{"formula": "tetragonal ordered Ga0.4Al0.6P", "sg": "I-4m2, #119", "xc": "DFT (PBEsol)", "V/N [Å³/atom]": 20}
{"formula": "tetragonal ordered CsO4I0.5Br0.5", "sg": "I-4m2, #119", "case": "biaxially strained by +1.5% in the (001) plane", "xc": "r2SCAN meta-GGA", "(001) out-of-plane strain [%]": -1.046}
{"formula": "ScInS2", "sg": "P63/mmc", "case": "-4.5% biaxial strain in the (0001) plane, other dimensions held", "xc": "r²SCANh", "remark": "doubtful", "calculated minimum vertical band gap [eV]": 2.210}
{"formula": "tetragonal Au4BC", "sg": "P4/mmm, #123", "xc": "HSE06 hybrid DFT", "density of states N(E) averaged over approximately EF ± 0.2 eV [states/eV per atom]": 0.429}
{"formula": "tetragonal In2GaF5", "sg": "I4mm, #107", "case": "+2% uniaxial strain parallel to [110]", "xc": "r2SCAN meta-GGA", "calculated minimum vertical band gap [eV]": 2.920}
{"formula": "monoclinic Cu2ZnIn2Se5", "sg": "Cm, #8", "xc": "r²SCANh", "calculated minimum vertical band gap [eV]": 0.645}
{"formula": "weberite-type La3TaO7", "sg": "Cmcm, #63", "case": "-1% uniaxial strain parallel to [010]", "xc": "DFT (PBEsol)", "V/N [Å³/atom]": 15}
{"formula": "tetragonal Li4ZrS4", "sg": "I-42m, #121", "xc": "HSE06 hybrid DFT", "unit cell dimension a [Å]": 6.007, "cell parameter along the c axis [Å]": 10.99, "volumetric mass density [g/cm³]": 2.071, "mean distance to the closest neighbouring atom [Å]": 2.437}
{"formula": "cubic Cr2Co", "sg": "Fd-3m, #227", "case": "biaxially strained by -1.5% in the (111) plane", "xc": "r2SCAN meta-GGA", "remark": "without LO-TO splitting", "ω_max(Γ) [cm-1]": 333}
{"formula": "ScRh2NiB", "sg": "P4/mmm", "xc": "HSE06 hybrid DFT", "density of states N(E) averaged over approximately EF ± 0.2 eV [states/eV per atom]": 0.038}
{"formula": "rhombohedral SnB2TiS6", "sg": "R-3, #148", "case": "biaxially strained by -0.5% in the (0001) plane", "xc": "DFT (PBEsol)", "remark": "without LO-TO splitting", "ω_max(Γ) [cm-1]": 818}
{"formula": "tetragonal Cs2MnI5Br", "sg": "I4mm, #107", "xc": "DFT (PBEsol)", "softest optical mode frequency at q = 0 (negative if unstable) [cm-1]": 25.93}
{"formula": "orthorhombic SrCaHgF6", "sg": "Imm2, #44", "xc": "LDA (VWN)", "calculated band gap [eV]": 2.9}
{"formula": "tetragonal AuSn2In", "sg": "I-4m2, #119", "xc": "DFT (PBEsol)", "remark": "without LO-TO splitting", "ω_max(Γ) [cm-1]": 129}
{"formula": "monoclinic Ga3Al2N4Sb", "sg": "Cm, #8", "xc": "r2SCAN meta-GGA", "ΔHf [eV per atom]": -0.6}
{"formula": "Fe3GaSi2", "sg": "P6/mmm", "xc": "HSE03", "V/N [Å³/atom]": 14}
{"formula": "YRhCuSi2", "sg": "I-4m2", "case": "on the lattice of YAuCuSi2", "xc": "DFT-LDA", "density of states N(E) averaged over approximately EF ± 0.2 eV [states/eV per atom]": 0.616}
{"formula": "BaSrPt2Ge6", "sg": "Amm2", "case": "-0.5% uniaxial strain along [001]", "xc": "SOGGA", "V/N [Å³/atom]": 20}
{"formula": "tetragonal AgIn3Sb2Te2", "sg": "P-4m2, #115", "case": "biaxially strained by +2% in the (001) plane", "xc": "optB88-vdW", "E_strained − E_unstrained [meV/atom]": 3.507, "mean in-plane stress σ∥ (positive = tensile) [GPa]": 0.754}
{"formula": "rhombohedral Au2AgZn4", "sg": "R-3m, #166", "xc": "r2SCAN meta-GGA", "ΔHf [eV per atom]": -0.2}
{"formula": "YPdZn4", "sg": "R3m", "xc": "MACE-MPA-0 (machine-learned potential)", "remark": "doubtful: the cell is unstable against strain in DFT", "bulk modulus [GPa]": 82}
{"formula": "tetragonal CdAu2Al", "sg": "P4/mmm, #123", "xc": "DFT (PBEsol)", "softest optical mode frequency at q = 0 (negative if unstable) [cm-1]": 52.57, "e-ph resistivity at 300 K (I ∥ ab) [micro-ohm cm]": 10.36, "phonon contribution to the c-axis resistivity at 300 K [micro-ohm cm]": 11.05, "electron-phonon mass enhancement parameter λ": 0.514, "conduction-electron mean free path at 300 K [nm]": 11.73}
{"formula": "orthorhombic ordered BaSe0.25Te0.75", "sg": "Cmmm, #65", "case": "biaxially strained by -1.6% in the (001) plane", "xc": "HSE06 hybrid DFT", "calculated band gap [eV]": 2.3}
{"formula": "trigonal Be5ZnO6", "sg": "P31m, #157", "xc": "HSE06+BSE", "binding energy of the first direct exciton [eV]": 0.658, "first bright exciton energy EX [eV]": 6.467, "n_BSE(589 nm)": 1.763}